DFT results

AlIrThH2 in P63/mmc, #194; r²SCAN; atomic volume 13.8 Å³/atom
chalcopyrite AlInAs2 in I-42d, #122; r2SCAN+rVV10; E_f -0.48 eV/atom
AlHg2CuTe4(110) slab in Pmn21, #31; r2SCAN+rVV10; ionisation energy 5.09 eV
CaTa2O4 in Cmcm; r²SCAN; G 66 GPa; elastic modulus 176 GPa
Mn5Ge2 in Ibam; r²SCAN; atomic volume 14.6 Å³/atom
Au5MgBa3 in P-62m, #189; r²SCAN; G 17 GPa; elastic modulus 44 GPa
LaAsS in Pnma, #62; r2SCANh; calculated minimum direct energy gap 0.89 eV; calculated electronic band gap Eg with SOC included 0.84 eV; mass per unit volume 5.62 g/cm³; E_compound − E_competing phases -96 meV per atom
TiScC in F-43m, #216; r²SCAN; magnetic moment per atom 0.00 Bohr magnetons per atom
Hg2In4Sn2SeS11 in C2/m, interstitial Ag; r2SCAN+rVV10; lattice volume expansion due to a single silver interstitial 9.3 Å³; change in total magnetization of the cell upon insertion of one Ag atom 0.00 μB
CsMo2O6 in Cmmm, (101) surface; r²SCAN; γ_surf 0.54 J m-2
antifluorite K2O, N(O) defect; the study of a defect (r2SCAN, against HSE06's band edges); defect formation energy at mid-gap under the most favorable growth conditions 2.67 eV; acceptor-related photoluminescence band maximum ħω_max 2.17 eV; defect capture barrier Eb (classical) 1.93 eV
AlGa2Ni2 in P-3m1, #164; GGA-PBEsol; magnetic moment per atom 0.00 Bohr magnetons per atom